Computed values

[SevenNet-l3i5 (machine-learned potential)] CuZn2O3 (Imm2): ΔHf = -1.03 eV atom⁻¹